Calculated properties

According to CCSD(T)-corrected RPA+rSE//r²SCAN+rVV10, HF on Si(111) terminated by one F atom per surface Si atom (adsorbed as the whole molecule, 0.87 per square nanometre) (remark: not checked against measurements; an idealized termination) has an adsorption energy, defined as E(adsorbate/surface) − E(surface) − E(free adsorbate) of -0.07 eV.
According to r²SCAN+rVV10//rev-vdW-DF2, *CH3C(O)CHCHCHC + *O → *CH3C(O)CHCCHC + *OH on Ru(0001) (remark: the same calculation in rev-vdW-DF2 missed its lab check) has an activation energy relative to the separately adsorbed reactants of 1.64 eV.
At the transition-state theory on r²SCAN+rVV10 level, the reaction PhSH → SPh* + H* (by S-H scission, opening one of the surface's Si-N bonds; PhSH = benzenethiol) on non-crystalline Si3N4 with 4.3 surface NH2 and 4.3 surface NH per square nanometer (cell footprint 1.16 nm², gas pressure set to 10 Pa) (remark: this method missed its lab check on sticking probabilities; a lower path may exist; its edge-sharing tetrahedra may be unusually reactive; one patch of a glass that a learned potential made; the product can fall back, so it assumes a further step that takes 1 s; the slab has a lower form; with estimated vibrations) shows a log10(r_net / s⁻¹) per site at 150 °C, competing reactions neglected of -7.0, a log10(r_net / s⁻¹) per site at 250 °C, competing reactions neglected of -8.3, a log10(r_net / s⁻¹) per site at 350 °C, competing reactions neglected of -9.3 and a log10(r_net / s⁻¹) per site at 450 °C, competing reactions neglected of -9.9.
At the scalar-relativistic ωB97M-V level, the isolated neutral Al–Sn diatomic system (lowest-energy electronic solution found, vs. two non-interacting atoms) (remark: not checked against measurements) shows an interaction potential at an internuclear distance of 0.6 Å of 714.4 eV, an interaction potential at an internuclear distance of 0.7 Å of 444.5 eV, an interaction potential at an internuclear distance of 0.8 Å of 277.9 eV, an interaction potential at an internuclear distance of 0.9 Å of 171.8 eV, an interaction potential at an internuclear distance of 1 Å of 108.5 eV and an interaction potential at an internuclear distance of 1.1 Å of 70.19 eV.
At the r2SCAN level, a pair made of a Hf-for-Si substitution and a H interstitial in α-quartz SiO2 (charge +1, C1 symmetry, atom: the defect's H, with 1 O as neighbours) (remark: further local modes may be missing) shows an ω_E (stiffest axis, all other atoms clamped) of 3148 1/cm, an Einstein wavenumber along the intermediate principal axis (all other atoms fixed) of 1143 1/cm and an Einstein-oscillator wavenumber ν̃_E for one atom vibrating along its axis of smallest force constant in an otherwise rigid lattice of 644 1/cm.
At the r²SCAN+rVV10 level, Co_2 cluster on the clean m-HfO2(-111) surface (lowest-energy isomer identified, without surface reaction) (remark: this method missed its lab check; rests on an intact structure that is metastable against reacting with the surface) shows a binding energy per atom relative to isolated adatoms (positive = bound) of 0.66 eV and a dissociation energy for loss of one atom as an isolated adatom of 1.32 eV.
At the HSE06 on r²SCAN geometries level, an extra Ca atom in organosilicate glass (SiCOH) with one methyl group to three Si (charge +2, mean over cells) (remark: not checked against measurements; the glass is a bond-switching model) shows a barrier to diffuse 10 Å from its lowest-energy site of 1.25 eV.
At the r²SCAN ΔSCF on HSE06 geometries level, an Al atom (bonded to 5 O at 1.82 to 1.97 Å; 1.6 Å from the defect's centre; 0.1 Å into the amorphous ZrO2 from the interface) at an O vacancy (charge +1; spin moment 1 μB; 1.7 Å into the amorphous ZrO2 from the interface) in a stack of a-ZrO2-coated a-Al2O3 (remark: atoms' shifts narrowly missed their lab check; one small model of the interface; the mean of any spin-split line; includes a wider rearrangement of the stack; the carrier is trapped on other atoms nearby; the frozen core made Al's shifts 12% off in test molecules) shows an Al 2p BE shift vs. the same atom without the defect of -0.11 eV.